{"compound": "clean NiSi(010) (Pnma setting, b the shortest axis)", "system": "surface Ni atom (bonded to 4 Si, and to 2 C of the adsorbate; 0.1 Å above the adsorbate-free surface's top heavy atom) beside intact adsorbed CoCp2, θ = 0.89 nm⁻²", "method": "PBEsol ΔSCF on r2SCAN+rVV10 geometries", "remark": "its lab check passed, but had no case like this; the thin slab distorts; the surface is metastable, as it has a lower form; partly dissociated, with a bond stretched by over 18%; a bond of the surface opens", "core-level Ni 2p3/2 binding-energy shift (relative to the substrate's own line) [eV]": -0.72}
{"compound": "F-43m AlSb with [Mg_Al] = 1.1×10²¹ cm⁻³ (6.25% of Al sites)", "system": "ordered doping with neutral centers, lattice parameters constrained to undoped r2SCAN+rVV10 values, excluding spin-orbit coupling", "method": "LAK on r2SCAN geometries", "remark": "the same calculation in HSE06 missed its lab check", "theoretical change in the band gap (undoped host with as many holes in jellium) [eV]": 0.028, "optical effective mass (undoped host with as many holes in jellium) [m_e]": 0.449, "unscreened plasma energy (undoped host with as many holes in jellium) [eV]": 1.81}
{"compound": "reconstructed NH₂-bearing α-cristobalite SiO₂(101) carrying 0.6 adsorbed HF per nm²", "system": "1.63 nm² surface cell", "method": "HSE06//r2SCAN+rVV10", "remark": "the surface is metastable, as it has a lower form", "shift of the vacuum level from the unmodified surface (against the potential deep in the slab) [eV]": 0.20}
{"compound": "freestanding (010)-oriented Hf₀.₅Zr₀.₅O₂ thin film 2 cation layers thick, cut from the ferroelectric orthorhombic Pca2_1 phase", "system": "P_s along c, interleaved Hf and Zr atomic layers, double-sided H₂O adsorption, 2 per side per 27 Å² cell", "method": "PBEsol on r2SCAN+rVV10 geometries", "remark": "not checked against measurements", "energy relative to the bulk monoclinic (P21/c) phase and free H2O at 0 K [meV per cation]": -88.2}
{"compound": "gaseous InMe2(NSi2H6)", "system": "name: (disilylamido)dimethylindium", "method": "binary-encounter-Bethe (BEB) theory on G0W0 levels//ωB97X-D3(BJ)", "remark": "not checked against measurements", "total electron-impact ionization cross section at 10 eV [Å²]": 0.0967, "total electron-impact ionization cross section at 12 eV [Å²]": 0.912, "total electron-impact ionization cross section at 15 eV [Å²]": 3.62, "total electron-impact ionization cross section at 20 eV [Å²]": 8.93, "total electron-impact ionization cross section at 30 eV [Å²]": 16.0, "total electron-impact ionization cross section at 50 eV [Å²]": 21.2}
{"compound": "Si₂H₆ on Si-terminated tetragonal WSi₂(112) at an initial Si adatom coverage of 14.5 × 10¹⁴ cm⁻²", "system": "surface cell area 1.24 nm²", "method": "r2SCAN+rVV10//rev-vdW-DF2", "remark": "the same calculation in rev-vdW-DF2 missed its lab check on clean surfaces; the surface itself rearranges; the layer rearranges into a lower form than its reference; an adsorbed state may be short-lived; the search may have missed a lower arrangement of the layer", "adsorption energy (negative if bound) [eV]": -0.66, "change in adsorption energy from the clean surface (positive if weaker) [eV]": -0.27}
{"compound": "amorphous In-Ga-Zn oxide (In:Ga:Zn = 5:1:6)", "system": "O atom (neighbours Zn at 2.01 Å (which has 4 O), In at 2.09 Å (4 O), In at 2.24 Å (5 O), In at 2.30 Å (6 O); 2.6 Å from the defect) at an O vacancy holding one H (charge +1; as H on metal; the missing O was bonded to 3 In and 1 Zn; nearest metals Zn at 2.0 Å, In at 2.3 Å, In at 2.4 Å, In at 2.8 Å and In at 2.8 Å)", "method": "r2SCAN ΔSCF", "remark": "not checked against measurements; a learned potential made the glass; without the cell's charged background, about 0.2 eV higher per unit of positive charge", "core-level O 1s binding-energy shift (relative to its element's mean in the defect-free film) [eV]": 0.53}
{"compound": "BAs", "space_group": "F-43m", "system": "O on As's site at the As core of the 90° Shockley partial, Burgers vector 1/6⟨112⟩, line along ⟨110⟩, glide plane (111), core structure: glide set, with the double-period reconstruction, one defect per 13.5 Å of line", "method": "DFT (r2SCAN)", "distance from O to its nearest atom (in the bulk, charge 0) [Å]": 1.45, "Löwdin charge of O (in the bulk, charge 0) [e]": -0.42, "Hirshfeld moment of O (in the bulk, charge 0) [μB]": 0.05, "relaxation volume (in the bulk, charge 0) [Å³]": -2.3}
{"compound": "V2N", "space_group": "P-31m", "system": "Li migration by the vacancy mechanism, on V's site, paired with a vacancy of V", "method": "RPBE on r2SCAN geometries", "remark": "the same calculation in r2SCAN missed its lab check; a structure wasn't relaxed in its final electronic state", "activation energy of diffusion at a fixed vacancy concentration [eV]": 2.41}
{"compound": "monoclinic hafnium(IV) oxide", "space_group": "P2₁/c", "system": "C–Mg complex (C_{O}–Mg_{Hf}), charge +1, spin 1/2, on the O site with 3 Hf at a mean 2.08 Å, about C1 symmetry, nucleus: Hf with 6 O at 2.03 to 2.23 Å and 1 C at 2.40 Å, 2.4 Å from the atom with the most spin", "method": "DD-PBE0 on HSE06 geometries", "remark": "the isotropic part lacks core polarization", "isotropic ¹⁷⁷Hf hyperfine coupling a [MHz]": 70.2, "axial ¹⁷⁷Hf hyperfine coupling b (A∥ = a + 2b) [MHz]": 6.01}
{"compound": "Wulff-shaped particle of brookite (Pbca) TiO2", "system": "μ_H2O − E_H2O(gas) = -1.0 eV at 0 K, bulk plus surface energy terms only", "method": "LDA on r2SCAN+rVV10 geometries", "remark": "the same calculation in r2SCAN+rVV10 missed its lab check; probably wrong, as the bulk phases come out in the wrong order", "equivalent sphere diameter above which it is more stable than the rutile (P42/mnm) phase (at that phase's density) [nm]": 3.4}
{"compound": "H at an interstitial site in a-SnO₂", "system": "N = 156 atoms, sample 1, E_F − E_CBM = 0, with respect to ½H₂", "method": "HSE06 (relaxed in HSE06)", "remark": "a learned potential made the glass; the activation energy is too high, to judge by measurements on In-Ga-Zn oxides", "lowest formation energy plus long-range migration barrier (charge +1) [eV]": -0.39}
{"compound": "the aqueous cleavage of the Si-C bond of SiF3-CH2CH2SiH3 (a cluster model of SiC or SiCO) by HF", "system": "3 further explicit waters, etchant at 1 mol/L, associative path", "method": "LC-ωPBE-D3(BJ)/SMD//B3LYP-D4", "remark": "this method missed its lab check", "Gibbs energy barrier at 25 °C (largest rise from the reactants or any minimum reached first) [kJ/mol]": 136.4, "log10 of the Eyring rate per bond in s⁻¹ (25 °C, 1 mol/L of etchant)": -11.1}
{"compound": "amorphous Ga-Zn oxide (Ga:Zn = 2:1)", "system": "O atom (of a hydroxyl; neighbours Ga at 1.93 Å (which has 4 O), Ga at 1.95 Å (4 O); H at 0.973 Å; 0.97 Å from the defect) at an O vacancy with two H 3.4 and 5.8 Å away (charge +2; as one H on metal and a hydroxyl; the missing O was bonded to 2 Ga and 1 Zn; the metals nearest to the vacant site are Ga at 1.7 Å, Ga at 2.0 Å, Zn at 2.2 Å, Ga at 3.3 Å and Zn at 3.4 Å)", "method": "HSE06 on r2SCAN geometries", "remark": "such values missed their lab check; a learned potential made the glass; includes a lasting rearrangement of the glass", "quadrupole coupling C_Q of ¹⁷O [MHz]": 7.28, "field-gradient asymmetry η": 0.74}
{"compound": "indium monoantimonide (InSb)", "space_group": "F-43m", "system": "sheared along [1-10] on (111), cell otherwise free to relax", "method": "DFT (r2SCAN)", "strain energy (at 21% shear strain) [meV/atom]": 79.2, "strain energy (at 24.5% shear strain) [meV/atom]": 103.9, "strain energy (at 28% shear strain) [meV/atom]": 130.0, "strain energy (at 31.5% shear strain) [meV/atom]": 156.6, "strain energy (at 35% shear strain) [meV/atom]": 182.4}
{"compound": "Zn2SnO4", "space_group": "P4122", "system": "interstitial Ti", "method": "DD-RSH-CAM", "remark": "the guest may have taken a host atom's site; this charge state isn't settled", "distance from the Ti atom to its nearest neighbour, O (charge +4) [Å]": 1.87, "distance from the Ti atom to its nearest neighbour, O (charge +3) [Å]": 1.99}
{"compound": "reaction Ir(EtCp)(CO)2* + O* → Ir(EtCp)(CO)* + CO2* on Ir(111)", "method": "harmonic transition-state theory on rev-vdW-DF2", "remark": "this method missed its lab check on barriers; an adsorbate's ring lies on the surface, and has nearly left its metal; only an estimate, as no saddle converged", "log10 of the forward rate constant in s⁻¹ (200 °C, per site at unit coverages)": 6.6, "log10 of the forward rate constant in s⁻¹ (300 °C, per site at unit coverages)": 7.9, "log10 of the forward rate constant in s⁻¹ (400 °C, per site at unit coverages)": 8.9}
{"compound": "Ge vacancy defect near the (001) Ge/GeO₂ interface", "system": "3.5 Å from interface 1 into the Ge, bonded to 4 Ge atoms", "method": "hybrid DFT (HSE06)", "remark": "one site in one model; one charge is only metastable; a nearby site is lower; a lower state of another sort isn't counted; not converged with the cell's size; this method missed its lab check", "transition level above valence band of amorphous GeO2 (0/-1) [eV]": 3.48, "transition level below conduction band of amorphous GeO2 (0/-1) [eV]": 1.71}
{"compound": "beta-gallium sesquioxide", "system": "C–C complex (C_{O}–C_{O}), charge +1, spin 1/2, on the O site with 3 Ga at a mean 1.91 Å and the O site with 3 Ga at a mean 1.91 Å, about Ci symmetry, nucleus: C with 1 C at 1.30 Å and 2 Ga at 1.97 to 2.13 Å, part of the defect and with the most spin, mean of 2 alike", "method": "hybrid DFT (HSE06)", "isotropic ¹³C hyperfine coupling a [MHz]": -4.92, "axial ¹³C hyperfine coupling b (A∥ = a + 2b) [MHz]": 24.2, "net spin on the atom (in its Voronoi cell) [electrons]": 0.236, "net s spin on the atom (in its PAW sphere) [electrons]": 0.003, "net p spin on the atom (in its PAW sphere) [electrons]": 0.115}
{"compound": "amorphous In-Zn oxide (In:Zn = 1:2)", "system": "O atom (bonded to 2 In and 2 Zn; 3.69 Å from the defect) at an O vacancy holding one H (charge -1; as H on metal; the missing O was bonded to 2 In and 2 Zn; nearest metals Zn at 1.9 Å, In at 2.1 Å, In at 2.3 Å, Zn at 2.7 Å and Zn at 3.2 Å)", "method": "DFT (r2SCAN)", "remark": "not checked against measurements; a learned potential made the glass; it may ionize in a larger cell; metals trap two of the electrons, and in HSE06 such forms are almost never as stable as charge +1; without the cell's charged background, about 0.2 eV higher per unit of positive charge; with the core hole its sign may differ", "initial-state O 1s binding-energy shift (relative to its element's mean in the defect-free film) [eV]": 0.28, "initial-state O 1s binding-energy shift (relative to the same atom without the defect) [eV]": 0.05}
{"compound": "(0001) face of bare ruthenium", "system": "ordered monolayer of the amine C10H6F17N (R-NH2 → RNH2*, R = 1H,1H,2H,2H-perfluorodecyl), coverage 3.17 molecules nm⁻², 2 per surface cell", "method": "optB88-vdW on rev-vdW-DF2 geometries", "remark": "this kind of calculation missed its lab check; such changes were mostly too negative; noisy by about 0.05 eV", "change in work function on coating [eV]": -1.42}
{"compound": "F⁻/NH₄⁺ attack on the Si–O bond of Si(NH₂)₂(OH)–OSiH₃ (SiON cluster model) in water", "system": "associative route in 1 M pre-associated etchant with 3 extra explicit solvent waters", "method": "ωB97M-V/C-PCM//B3LYP-D4", "remark": "this method missed its lab check; probably overstates the barrier, as another protonated group would leave first", "Gibbs energy barrier at 25 °C (largest rise from the reactants or any minimum reached first, even off the path) [kJ/mol]": 76.3, "log10 of the Eyring rate per bond in s⁻¹ (25 °C, 1 mol/L of preassociated etchant)": -0.6}
{"compound": "MFM capacitor at V = 0 (film: Pca21 Hf₀.₅Zr₀.₅O₂ (001), both electrodes: IrO₂ (100) with O termination)", "system": "8 cation planes thick, ordered alloy, rutile IrO2 strained to fit the film, abrupt single-domain model, polarization counted from cubic fluorite, with 1 O removed for each outermost cation at its top interface, polarized away from the top interface", "method": "LDA on r2SCAN+rVV10 geometries", "remark": "the same calculation in HSE06 missed its lab check; an electrode reconstructed", "electron barrier (interface that the polarization points away from) [eV]": 1.97, "electron barrier (interface that the polarization points toward) [eV]": 1.10, "hole barrier (interface that the polarization points away from) [eV]": 1.99, "hole barrier (interface that the polarization points toward) [eV]": 2.85}
{"compound": "hafnium(IV) silicate (HfSiO₄)", "space_group": "I4₁/amd", "system": "Ti–vacancy complex (Ti_{Hf}–V_{Hf}), most stable geometry for each charge state", "method": "DFT (r2SCAN)", "remark": "not checked against measurements", "transition level above valence band (0/-2) [eV]": 0.84, "pressure coefficient of the transition level's height above the valence band (0/-2) [meV/GPa]": 13, "pressure coefficient of the transition level's depth below the conduction band (0/-2) [meV/GPa]": 11}
{"compound": "bare Mo(110)", "system": "band of the Mo-B stretch of B bonded to two Cl and three Mo (mixed with the B-Cl stretch of Cl bonded to B and two Mo; one mode per cell) at the reacting site after the step BCl3 → BCl2* + Cl*, 1.1 nm² cell", "method": "r2SCAN+rVV10", "remark": "such values missed their lab check in r2SCAN+rVV10; the product may have lower forms", "harmonic wavenumber [cm-1]": 319}
{"compound": "alpha-Al2O3", "space_group": "R-3c", "system": "La on Al's site next to Zr on Al's site, charge -1, spin 1, about C1 symmetry, nucleus: Zr with 6 O at 2.08 to 2.24 Å, part of the defect and with the most spin", "method": "DD-PBE0 on HSE06 geometries", "remark": "hardly checked against measurements for such a metal; much of the isotropic part may be the PAW potential's error; the isotropic part is numerically unsure by about 3 MHz; the orbital term is left out, and may be large; the isotropic part lacks core polarization", "isotropic ⁹¹Zr hyperfine coupling a [MHz]": 75.6}
{"compound": "zinc-blende gallium monoarsenide", "space_group": "F-43m", "system": "Na incorporated on the Ga sublattice (Na_{Ga}), charge -1, spin 1/2, about C3v symmetry, nucleus: Ga with 4 As at 2.45 to 2.46 Å, 4.2 Å from the atom with the most spin, mean of 3 alike", "method": "DD-PBE0 on HSE06 geometries", "net spin on the atom (in its Voronoi cell) [electrons]": -0.001}
{"compound": "Mg:Hf₀.₅Zr₀.₅O₂ in the antipolar Pbca phase, 3.12 cation% Mg, with compensating V_O on 1.56% of O sites", "system": "lattice-matched to the polar phase's (001) plane under +1% biaxial strain, own minimum-energy orientation, cation disorder from a single Zr₁₆Hf₁₅MgO₆₃ SQS", "method": "DFT-LDA", "remark": "not checked against measurements", "energy relative to the polar Pca21 film [meV per formula unit]": -17.5}
{"compound": "melt-quenched amorphous InGaZnO₄ (quench rate 3 K/ps)", "system": "Ga atom (bonded to 5 O; 3.07 Å from the defect) at an O vacancy (charge +2; the missing O was bonded to 1 Ga and 2 Zn; nearest metals Zn at 2.1 Å, Ga at 2.1 Å, Zn at 2.9 Å, In at 2.9 Å and Ga at 3.1 Å)", "method": "DFT (r2SCAN)", "remark": "such values missed their lab check; a learned potential made the glass; includes a lasting rearrangement of the glass", "quadrupole coupling C_Q of ⁷¹Ga [MHz]": -15.4, "field-gradient asymmetry η": 0.88}
{"compound": "second transition structure in the aqueous cleavage of the Si-N bond of Si(CH₃)(NH₂)₂-NHSiH₃ (a cluster model of SiCN) by OH⁻ in the presence of N(CH₃)₄⁺", "system": "3 further explicit waters, etchant at 1 mol/L, its parts already together, associative path; at this point: Si-N breaks and H transfer", "method": "ωB97M-V/SMD//B3LYP-D4", "Si-N Wiberg bond order (bond to the leaving group)": 0.40, "intrinsic atomic orbital charge on the central Si [e]": 1.65, "intrinsic atomic orbital charge on the leaving N [e]": -1.05}
{"compound": "cleavage of SiH₃Cl* into SiH₃* + Cl* on a NiSi₂(111) slab terminated by Si and pre-covered by 1.7 PF₃ per nm²", "system": "surface cell area 1.15 nm²", "method": "optB88-vdW//rev-vdW-DF2", "remark": "not checked against measurements; an adsorbed state may be short-lived", "reaction energy (each species adsorbed separately) [eV]": -1.02}
{"compound": "Rh(111) slab, initially bare, with O surface coverage of 24.1 atoms per square nanometre", "system": "0.75 nm² surface cell", "method": "r2SCAN+rVV10", "remark": "a rebuilt layer, which a real surface needn't reach; from a provisional projection; r2SCAN+rVV10's magnetism here may be an artefact", "mean ICOHP of the intact back bonds to Rh before the modification (surface Rh bonded to 4 O of the added atoms) [eV]": -1.28, "mean ICOHP of the intact back bonds to Rh after the modification (surface Rh bonded to 4 O of the added atoms) [eV]": -0.68}